When the gas-phase dissociative ionization e⁻ + Rh(SiH3)(CO) → Rh(SiH3) + CO⁺ + 2 e⁻ is calculated with ωB97M-V//ωB97X-D3(BJ) (remark: not checked against measurements), the thermochemical threshold energy at 0 K is 16.15 eV.

When the gas-phase ion-pair formation e⁻ + MnF4 → MnF3⁺ + F⁻ + e⁻ is calculated with r²SCAN-D4//ωB97X-D3(BJ) (remark: not checked against measurements), the thermochemical threshold energy at 0 K is 10.95 eV.